Computed values

| crystal | symmetry | system | functional | remark | result |
|---|---|---|---|---|---|
| amorphous mixed oxide of indium, gallium and zinc in the atomic proportions 1:1:2 | - | O atom (bonded to 2 Ga and 2 Zn; to 1 In, 1 Ga and 2 Zn without the defect; 2.94 Å from the defect) at interstitial H (charge -1; as a hydroxyl; nearest metals Zn at 2.4 Å, In at 2.6 Å, In at 2.7 Å, Ga at 2.9 Å and Zn at 2.9 Å) | LAK on r²SCAN geometries | such values missed their lab check; a learned potential made the glass; it may ionize in a larger cell; metals trap two of the electrons, and in HSE06 such forms are almost never as stable as charge +1; includes a lasting rearrangement of the glass | ¹⁷O quadrupole coupling C_Q (eQV_zz/h) 2.32 MHz |
| one Cs atom on free-standing monolayer InSe with one Se vacancy in the upper face | - | - | RPBE on r²SCAN+rVV10 geometries | the same calculation in r2SCAN+rVV10 missed its lab check | E_sheet + E_free atom − E_sheet+atom at the most stable site 2.02 eV; energy at the most stable site relative to an adatom on the pristine sheet -0.60 eV |
| Zn2SnO4 (P4122):Sb_Sn 25%, 3.1×10²¹ cm⁻³ | - | periodic dopants in charge state q = 0, undoped lattice parameters from r2SCAN, w/o SOC | TASK on r²SCAN geometries | not checked against measurements | doping-induced shift of the lowest sublevel of the split valence band edge -0.225 eV; weight of the lowest split VBM level in the spectral function 20 %; energy of the second-lowest VBM-derived level in the doped crystal relative to the undoped VBM -0.054 eV; share of the valence-band-edge spectral weight in the second-lowest split level 46 %; third-lowest valence band edge sublevel shift on doping 0.003 eV; SW of the third-lowest valence-band-edge sublevel 33 % |
| SiO2 on Si0.5Ge0.5(001) coherently strained to Si | - | Si dangling bond (backed by two Si and one Ge, a model of the Pb1 centre) near the interface, 1.0 Å into the Si0.5Ge0.5 from interface 1, total charge 0, reaction: Si• + H2O → Si-OH + H | r²SCAN+rVV10 | one path at one site in one model; the released atom ends up bonded, not free; an end point may not be fully relaxed; not checked against measurements | initial-state energy relative to the isolated neutral dangling bond and gas-phase H2O -0.52 eV; saddle-point energy relative to the neutral dangling bond and H2O at infinite separation 1.22 eV |
| As dangling bond backed by one each of Al, Ga and In, with an O atom added, near the interface of Al2O3 on As-terminated In0.5Ga0.5As(001) | - | depth 0.8 Å in In0.5Ga0.5As from interface 2, between its lower As-terminated (001) face and Al2O3 | r2SCAN meta-GGA | one site in one model; the site was built around H, so may be tight; a lower structure may be missing; the passivant also bonds to other atoms; not checked against measurements | energy gain on capture of a free O atom (positive if bound) without change of the charge state -1 6.13 eV; O binding energy relative to the gas-phase atom (positive when bound, electron chemical potential at the In0.5Ga0.5As CBM) 6.13 eV |
| near-interfacial Si-site C in the SiO2/4H-SiC(11-20) system | - | 0.9 Å into the 4H-SiC from interface 1, at a site bonded to 3 C + 1 O, Fermi level at the VBM of 4H-SiC, against graphite and Si | HSE06 hybrid DFT | one site in one model; not checked against measurements | E_form(q = +2) 4.86 eV; E_form(q = +1) 4.46 eV; E_form(q = 0) 4.19 eV; E_form(q = -1) 7.29 eV; E_form(q = -2) 10.71 eV |
| gas-phase adduct of HfCl4 with CH3SH preceding protonolysis to Hf(CH3S)Cl3 and HCl | - | multiplicity: singlet | ωB97X-D3(BJ) | - | r_H–Cl (bond formed during the reaction) 3.31 Å; Mayer bond index of the H-Cl bond that the reaction creates 0.00 |
| wurtzite GaN | P63mc | Ir on Ga's site, in its lowest form at each charge | HSE06 hybrid DFT | not checked against measurements | Ω_rel for q = +2 with E_F at the valence-band maximum 5.1 Å3; charge-state +2 relaxation volume, Fermi level pinned to the conduction band edge 17.3 Å3; biaxial strain coefficient of the formation energy ((001) plane, tensile strain positive) in charge state +2, Fermi energy at the valence-band maximum -161 meV/%; ∂E_form/∂ε for [100] uniaxial loading with free lateral relaxation, tensile strain positive, charge +2, Fermi energy at the VBM -55 meV/% |
| hexagonal La2O3 | No. 164 | defect pair of an O interstitial and an O interstitial, defect charge -2, at the O position coordinated by 6 lanthanum atoms at 2.73 Å | r2SCAN meta-GGA | - | Q_La (Bader, single atom at r = 6.9 Å from the defect centre) 2.06 e |
| hexagonal HfB2 | No. 191 | Rh impurity, chemical potentials bounded by the elemental phases or spontaneous vacancy formation, competing compounds not considered | PBEsol on r²SCAN geometries | not checked against measurements; may not be converged with the cell's size; this route is in doubt | equilibrium activation energy for diffusion by the interstitial mechanism, relative to its most stable site (Hf-rich limit) 8.26 eV; equilibrium activation energy for diffusion by the interstitial mechanism, relative to its most stable site (B-rich limit) 9.58 eV |
| interstitial O at the Σ5 (210)[001] symmetric tilt grain boundary in fcc Cu | - | one O atom per 0.14 nm² of boundary, pulled along its normal at 0 K with the lateral lattice held, 30-site bicrystal 3.6 Å across at its narrowest with boundaries 12 Å apart | RPBE | not checked against measurements; less sure, as a step didn't converge; the boundary with O gave way in part first, so it may depend much on the loading steps | segregation-induced change in ideal GB tensile strength relative to the clean GB -28.4 % |
| the gas-phase reaction HfBr(OMe)3 → Hf(OMe)3 + Br | - | - | a collision-limit estimate on ωB97M(2)//PBE0-D3(BJ) | not checked against measurements | upper bound on log10(k∞/s⁻¹) at 200 °C -32.4; upper bound on log10(k∞/s⁻¹) at 300 °C -23.6; upper bound on log10(k∞/s⁻¹) at 400 °C -17.4 |
| V_O+H near the 4H-SiC(0001)/Al2O3 interface | - | 0.8 Å into a-Al2O3 from interface 1 (a-Al2O3 on Si-face (0001) 4H-SiC) | HSE06 hybrid DFT | one site in one model; the glass itself may hold the carrier; includes a wider rearrangement of the stack; this method missed its lab check | defect level (+1/-1) above E_V of 4H-SiC 2.82 eV |
| F_O-doped α-Ga2O3 (R-3c) at 4.17% O-site occupancy (2.6×10^21 cm^-3) | - | periodic dopants in charge state q = 0, undoped lattice parameters from r2SCAN, w/o SOC | LAK on r²SCAN geometries | the same calculation in HSE06 missed its lab check | E_F − E_VBM 5.477 eV; optical effective mass of the conduction electrons 0.533 m0; intraband plasma frequency 2.59 eV |
| hydroxylated monoclinic HfO2 (-111) facet with 2.3 terminal OH and 2.3 μ-OH groups per nm² | - | surface O atom (bonded to 3 Hf, and to Ti of the adsorbate; 1.2 Å below the adsorbate-free surface's top heavy atom) beside intact adsorbed Ti(OiPr)4, coverage = 0.57/nm2 | PBEsol ΔSCF on r²SCAN+rVV10 geometries | its lab check passed, but had no case like this | E_B(O 1s) (adsorbate-free surface E_vac = 0, calibrated to one experimental line) 535.06 eV; binding energy offset of the oxygen 1s photoemission peak from the substrate's own peak -0.28 eV |
| zinc-blende ZnSe | No. 216 | Pt interstitial defect | r²SCAN with HSE06 band edges | a lower state may be missing; spin-orbit coupling matters here, and is left out; less sure for a partly filled d or f shell; a charge may not be stable; the host's gap may be too narrow | (2+/+) thermodynamic transition level above the valence band edge 0.23 eV; (2+/+) thermodynamic transition level below the conduction band edge 2.19 eV |